Simulation summary

According to DFT-PBEsol, RuPdAs in P4/nmm, No. 129 has a resistivity times mean free path, ρλ (along c) of 12.61 10⁻¹⁶ Ω m².